The initial uptake of SiH4 with no inhibitor on bare Ge(100), with buckled dimers (p(2×2)) versus amorphous SiO2 with 4.1 OH per nm² (precursor at 10 Pa) was studied in transition-state theory on HSE06-D3(BJ)//r²SCAN+rVV10 (no better than guessing on published processes) (remark: r2SCAN+rVV10 missed its lab check on sticking probabilities; first steps on ideal surfaces, not a film's selectivity; one patch of a glass that a learned potential made; the slab has a lower form; this approach missed its lab check on selectivity), where its rate of uptake on bare germanium normalised to that on SiO2 (log10 of the ratio, 400 °C) equals 8.2.

Within CCSD(T)//ωB97X-D3(BJ), the gas-phase dissociative ionization e⁻ + ZnMe(NHMe) → ZnMe + NHMe⁺ (rearranged) + 2 e⁻ (remark: not checked against measurements) is found to have a thermochemical threshold at 0 K of 9.38 eV.

the surface reaction CH3OH(a) → CH3(a) + OH(a) over Al-terminated TiAl(110) (γ phase) was studied in rev-vdW-DF2 (remark: not checked against measurements), where its reaction energy E_rxn, non-interacting separate adsorbates equals -1.14 eV.

Within HISS, the As_O defect in monoclinic HfO2 (on the O site with 4 Hf neighbours at a mean 2.20 Å, net spin 0 μB at charge +5 and 1 μB at charge +4, in a metastable form at charge +5) (remark: it has rearranged away from the named sites; one charge is never the lowest (negative U); an unsure charge correction; such values missed their lab check) is found to have a structural relaxation energy of the q = +5 state from the atomic positions of the q = +4 state of 1.83 eV, a HR factor, q = +5, starting at the q = +4 geometry of 63, an effective phonon energy ħΩ in charge state +5, along the +5/+4 configuration coordinate of 26 meV, a structural relaxation energy of the q = +4 state from the atomic positions of the q = +5 state of 3.12 eV, a HR factor, q = +4, starting at the q = +5 geometry of 120 and an effective phonon energy ħΩ in charge state +4, along the +5/+4 configuration coordinate of 24 meV.